{"formula": "InGaZnO4", "sg": "P2/m", "case": "defect pair of silicon on the gallium site and a vacant zinc site, Ga and Zn ordered in rows, charge -1, atom: O with 1 Si at 1.65 Å and 2 Zn at 2.00 to 2.04 Å, 1.6 Å from the defect", "xc": "HSE06 ΔSCF on r2SCAN geometries", "remark": "such values missed their lab check", "ΔE_B(O 1s) relative to the same site in the perfect lattice [eV]": 0.33, "ΔE_B(O 1s) relative to the perfect-crystal O site average [eV]": 0.39}